Simulation summary

* mixed H/Cl-terminated Si(111), made from the one-H-per-top-Si-atom surface by replacing 5.2 H per nm² with Cl, removal of one surface atom as SiCl4(g), surface unit cell of 1.15 nm²: RPBE//r2SCAN+rVV10 (remark: not checked against measurements; an upper bound) removal energy of the most easily removed site found, with surface species providing any ligands 5.10 eV
* the reaction Mo(NH)Br2* + H* → Mo(NH)Br* + HBr* on Mo/N-terminated β-Mo2N(001): RPBE//rev-vdW-DF2 (remark: this method puts whole depositions too far uphill) reaction energy with each species adsorbed separately 1.31 eV
* adsorbed IrF₆ on the Si-terminated (011) facet of IrSi (axes chosen so that b < a < c): rev-vdW-DF2 (remark: this method missed its lab check) energy of adsorption (negative = exothermic) -4.36 eV, ΔEf (vs. Ir(s), HF(g), H₂(g)) 1.63 eV
* amorphous SiO₂ surface with an OH density of 4.1 nm⁻², reaction Si(OH)(OtBu)3 → C12H27O4Si* + H* (by O-H scission, opening one of the surface's Si-O bonds; Si(OH)(OtBu)3 = tris(tert-butoxy)(hydroxy)silane), at a gas pressure of 10 Pa, in a 1.45 nm² simulation cell: transition-state theory on rev-vdW-DF2//r2SCAN+rVV10 (remark: this method missed its lab check on sticking probabilities; one patch of a glass that a learned potential made; the product can fall back, so it assumes a further step that takes 1 s; the slab has a lower form) log10 of the site-normalized net reaction rate in s⁻¹ at 150 °C, with competing channels neglected -1.9, log10 of the site-normalized net reaction rate in s⁻¹ at 250 °C, with competing channels neglected -4.0, log10 of the site-normalized net reaction rate in s⁻¹ at 350 °C, with competing channels neglected -6.0, log10 of the site-normalized net reaction rate in s⁻¹ at 450 °C, with competing channels neglected -7.4
* NH₂NH* → NH₂* + NH* on Ir(111): optB88-vdW//rev-vdW-DF2 (remark: the same calculation in rev-vdW-DF2 missed its lab check) activation barrier relative to the adsorbed reactant 0.61 eV
* 4H-SiC (P63mc) with Sb on 1.56% of the C sites (7.6×10²⁰ cm⁻³), periodic array of neutral dopants, site beside 4 Si (hexagonal), at the undoped r2SCAN lattice, site symmetry 3m, no spin-orbit coupling: LAK on r2SCAN geometries (remark: not checked against measurements; another form is close in energy, and other methods may prefer it) E(lowest split CBM level, doped) − E_CBM(undoped) -0.465 eV, Bloch spectral weight of the lowest-lying level of the split CB edge 23 %, shift of the second-lowest split CBM level upon doping -0.102 eV, spectral weight of the second-lowest sublevel of the split CBM 8 %, doping-induced shift of the third-lowest sublevel of the split conduction band edge 0.000 eV, spectral weight of the third-lowest level into which the conduction band edge splits 65 %
* C at the asymmetric 52.2° grain boundary (3 -4 0)/(2 -11 10) (Σ75) in fcc Cu, lowest-energy configuration found, 2.09 solute atoms/nm²: DFT (r2SCAN) (remark: may depend on the cell's size) smallest distance between an carbon atom and any copper atom 1.94 angstrom, mean Bader charge QB per C impurity atom -0.69 e, average volume of Voronoi cells centered on C solute atoms 7.2 Å3
* Mo3Si (Pm-3n), interstitial H, another low site, H next to 3 Mo and 1 Si, 1.75 Å from the nearest ideal Si site: DFT (r2SCAN) (remark: not checked against measurements) energy above the r2SCAN ground-state configuration (H coordinated by 4 Mo, ZPE not included) 0.12 eV
* near-interfacial H_i defect in an a-Al₂O₃/a-InGa₃Zn₂O₈ stack, d = 2.6 Å from interface 1 into a-Al₂O₃, bonding: 1 O (q = +1), 1 Al (q = -1): DFT (r2SCAN) (remark: one site in one model; a metastable level in HSE06; the same calculation in HSE06 missed its lab check) E(0/-1) − EV, with EV of amorphous InGa₃Zn₂O₈ 1.52 eV
* interstitial C at the coincidence interface of NiAl(110) with two sheets of graphene, one solute atom per 1.04 nm², matched at 9:20 surface cells, rotated by 30°, graphene strained by 0.8% and -1.2%: r2SCAN+rVV10 (remark: the same calculation in r2SCAN missed its lab check; an idealized interface, with no sites tried inside the graphene; may not be fully relaxed) solute-induced change in the work of separation per solute atom in the Rice-Wang model, solute on the NiAl side after fracture (negative = embrittling) 0.05 eV, change in work of separation per unit area, solute on the NiAl fracture surface 0.01 J m⁻²
* Fe2P-type Pt₂Ge (P-62m), DFT-r2SCAN optimised crystal structure: PBEsol + Boltzmann transport with a constant relaxation time (remark: the same calculation in r2SCAN missed its lab check on Hall coefficients for a constant mean free path; the mean Hall coefficient's sign depends on the scattering that is assumed) low-field Hall coefficient R0 for H ∥ a at T = 295 K 2.38 ×10⁻¹⁰ m³/C, ordinary part of the weak-field Hall coefficient at 295 K for H//c (RH < 0 if electron-like) -6.51 ×10⁻¹⁰ m³/C, direction-averaged initial slope dρ_H/dB of the ordinary Hall resistivity at 295 K (negative if electron-like) -0.584 ×10⁻¹⁰ m³/C
* bixbyite In₂O₃ (Ia-3), Ti–O complex (Ti_{In}–Oᵢ), charge 0, spin 1/2, on the In site with 6 O at a mean 2.19 Å, about C1 symmetry, nucleus: Ti with 7 O at 1.85 to 2.23 Å, part of the defect, 1.85 Å from the atom with the most spin: hybrid DFT (HSE06) (remark: transition-metal guests' couplings missed their lab check; this charge is never the stable one; the orbital term is left out, and may be large) dipolar hyperfine constant T for ⁴⁷Ti (A∥ = a_iso + 2T) -0.13 MHz
* amorphous multicomponent oxide with In, Ga and Zn cations in a mole ratio of 2:1:1, O atom (bonded to 2 In and 1 Ga; 2.74 Å from the defect) at an O vacancy (charge 0; the missing O was bonded to 2 Ga and 1 Zn; nearest metals Zn at 1.5 Å, Ga at 1.6 Å, Ga at 2.3 Å, Ga at 2.5 Å and Ga at 3.4 Å): LAK on r2SCAN geometries (remark: such values missed their lab check; a learned potential made the glass) ¹⁷O NMR quadrupolar coupling parameter C_Q 3.23 MHz
* bare Pt(111) surface, reaction Mo(MeCp)(CO)2(NO) → C8H6MoNO3* + H* (by C-H scission; Mo(MeCp)(CO)2(NO) = dicarbonyl(methylcyclopentadienyl)(nitrosyl)molybdenum), at a gas pressure of 10 Pa, in a 1.07 nm² simulation cell: transition-state theory on optB88-vdW//r2SCAN+rVV10 (remark: r2SCAN+rVV10 missed its lab check on sticking probabilities; its electronic state is in doubt; with estimated vibrations) log10(k/s⁻¹) from the adsorbed state at 250 °C 4.0
* amorphous InGaZnO4 (cooled at 270 K/ps), O atom (bonded to 1 In and 2 Ga; 2.45 Å from the defect) at interstitial H (charge -1; as H on metal; nearest metals Ga at 1.7 Å, In at 2.0 Å, In at 2.7 Å, Ga at 3.1 Å and Ga at 3.1 Å): DFT (r2SCAN) (remark: such values missed their lab check; a learned potential made the glass; usually not the lowest form at this charge) ¹⁷O NMR quadrupolar coupling parameter C_Q 4.26 MHz, asymmetry parameter of the nuclear quadrupole interaction 0.77
* Mg (P63/mmc), slip by 1/3[-12-10] on (10-11): RPBE on r2SCAN geometries (remark: not checked against measurements) unstable stacking-fault energy, also relaxed sideways 277 mJ/m²
* SiBrCl₃ adsorbed on the (110) facet of Mo₅Si₃ with Si as the terminating layer: RPBE//rev-vdW-DF2 (remark: the same calculation in rev-vdW-DF2 missed its lab check) energy of adsorption (negative = exothermic) 0.25 eV, formation energy referenced to gas-phase HCl, SiH₄, HBr and H₂ -2.46 eV
* Al₇BN₈ (Cm), Mg substitutional on B (MgB), ordered phase of the alloy: r2SCAN with HSE06 band edges + a polaron self-interaction correction (remark: the host's gap may be too narrow; this method missed its lab check) (0/−) defect level above the top of the valence band 0.77 eV, (0/−) defect level below the bottom of the conduction band 4.31 eV
* SiHN(C(CH₃)(NCH₃))(CH₃)* → SiN(C(CH₃)(NCH₃))(CH₃)* + H* on the Ru/Si-terminated (110) surface of CsCl-type RuSi: rev-vdW-DF2 Si-H bond length in the transition state (breaking bond) 2.09 angstrom, modulus of the imaginary harmonic frequency of the transition structure on a rigid slab 758 1/cm, net Bader charge on the adsorbate in the activated complex -1.35 e, ZPE correction to Ea,fwd -0.11 eV
* gas-phase oxidative addition of NH₃ to Rh(Me-amd)(CO) to give RhH(Me-amd)(NH₂)(CO), Me-amd: N,N'-dimethylacetamidinate: transition-state theory with Eckart tunneling on r2SCAN-D4//ωB97X-D3(BJ) (remark: the same calculation in ωB97M-V missed its lab check on rates; may be far slower at low pressure; the pair may be trapped as a complex) log₁₀[k∞(100 °C)/(cm³ molec⁻¹ s⁻¹)] -10.9, log₁₀[k∞(200 °C)/(cm³ molec⁻¹ s⁻¹)] -11.5, log₁₀[k∞(300 °C)/(cm³ molec⁻¹ s⁻¹)] -11.9, log₁₀[k∞(400 °C)/(cm³ molec⁻¹ s⁻¹)] -12.1
* two-atom system of uncharged Na and Pb in free space, CM-frame energies, classical scattering off the repulsive wall of the lowest electronic state found: scalar-relativistic CCSD(T) (remark: not checked against measurements) momentum transfer cross-section σmt at a collision energy of 100 eV 3.97 Å², momentum transfer cross-section σmt at a collision energy of 300 eV 2.41 Å², momentum transfer cross-section σmt at a collision energy of 1000 eV 1.22 Å², momentum transfer cross-section σmt at a collision energy of 3000 eV 0.606 Å²
* a regular O atom near the interface of amorphous Al2O3 on β-Ga2O3(-201), 5.0 Å into the amorphous Al2O3 from interface 1, total charge +1, reaction: O-H → H on another O, sought towards the channel's middle: hybrid DFT (HSE06) (remark: one path at one site in one model; the products have a lower arrangement; not checked against measurements) Ea,rev 0.59 eV, energy change of the reaction (products minus reactants) 0.39 eV
* NiAl (Pm-3m), under negative hydrostatic pressure: DFT (PBEsol) (remark: not checked against measurements; in r2SCAN an instability sets in before the peak) theoretical isotropic tensile strength σth (first peak in true stress) 28.4 GPa, mean linear engineering strain corresponding to the ideal strength 16 %
* TiS (P-6m2), DFT-r2SCAN optimised crystal structure: HSE06 + Boltzmann transport with a constant relaxation time (remark: the same calculation in r2SCAN missed its lab check on Hall coefficients for a constant mean free path; a component's sign depends on the scattering that is assumed) low-field Hall coefficient R0 for H ∥ a at T = 295 K 135 ×10⁻¹⁰ m³/C, ordinary part of the weak-field Hall coefficient at 295 K for H//c (RH < 0 if electron-like) 89.2 ×10⁻¹⁰ m³/C, direction-averaged initial slope dρ_H/dB of the ordinary Hall resistivity at 295 K (negative if electron-like) 120 ×10⁻¹⁰ m³/C